[SCAN] In3AuSb4 (I-42m), on the lattice of In3GaSb4: density of states within about 0.2 eV of the Fermi level = 0.562 states/eV per atom
[r2SCAN meta-GGA] W3Ta (No. 71), -2% biaxial strain parallel to (001) (remark: without LO-TO splitting): highest zone-center phonon frequency = 232 cm⁻¹
[DFT (PBEsol)] ordered In0.8Al0.2As (No. 44): volume = 27.0 Å³ per atom
[DD-RSH-CAM] Rb2NiF6 (rubidium hexafluoronickelate(IV)) (No. 225): calculated band gap = 8.51 eV
[PET-OMat-S (machine-learned potential)] Pd3Nb3Ti3Zr2Hf (No. 35): bulk modulus = 136 GPa
[HSE06 hybrid DFT] ordered GaP0.6As0.4 (No. 8), at 2 GPa: calculated smallest direct gap = 2.440 eV [experimental value: GaP0.6As0.4 (alloy, F-43m): smallest direct gap 2.16 eV (polycrystal, 1e+17 carriers per cm³, 300 K, electroreflectance)]
[GW (G0W0@HSE06)] HgSnCs2Br6 (No. 148), +3.6% biaxial strain parallel to (0001): calculated smallest direct gap = 2.383 eV
[vdW-DF2] Si (Ia-3), -0.8% biaxial strain in the (001) plane: energy relative to the unstrained cell = 1.570 meV/atom, mean in-plane stress, positive in tension = -1.490 GPa